Simulation summary

Hf-Ir-Cu compound HfIrCu (Cmcm), (010) biaxial strain, ε = +1.6% by r²SCAN => softest optical mode frequency at q = 0 (negative if unstable) 83.31 cm-1